Simulation summary

[r2SCAN meta-GGA] Ba(OH)2 [Pnma]: bulk modulus K = 33 GPa